With PBEsol, we obtain for orthorhombic TiNbNi (Fmmm, orthorhombic) (remark: without LO-TO splitting) a maximum zone-center phonon frequency (no LO-TO splitting) of 320 cm-1. With r2SCAN+rVV10, we obtain for tetragonal GeO (I4/m, tetragonal) (remark: without LO-TO splitting) a maximum zone-center phonon frequency (no LO-TO splitting) of 624 cm-1. Calculations on cubic Zr2MoPt (Fm-3m, cubic) with PET-OMAD-S (machine-learned potential) (remark: without LO-TO splitting) yield a maximum zone-center phonon frequency (no LO-TO splitting) of 201 cm-1. With PET-OMAD-S (machine-learned potential), we obtain for tetragonal CuZn2AlS4 (I-4, tetragonal) (remark: without LO-TO splitting) a maximum zone-center phonon frequency (no LO-TO splitting) of 434 cm-1. Calculations on cubic PtPdAl2 (Fm-3m, cubic) with PET-OMAD-S (machine-learned potential) (remark: without LO-TO splitting) yield a maximum zone-center phonon frequency (no LO-TO splitting) of 291 cm-1. Calculations on ZrS2Br2 (C2/m) with r2SCAN+D3(BJ) (remark: without LO-TO splitting) yield a maximum zone-center phonon frequency (no LO-TO splitting) of 557 cm-1. Calculations on Sc3B4 (Immm) with PBEsol (remark: without LO-TO splitting) yield a maximum zone-center phonon frequency (no LO-TO splitting) of 790 cm-1. Calculations on As5AlN3P3 (P3m1) with PET-OMat-S (machine-learned potential) (remark: without LO-TO splitting) yield a maximum zone-center phonon frequency (no LO-TO splitting) of 650 cm-1.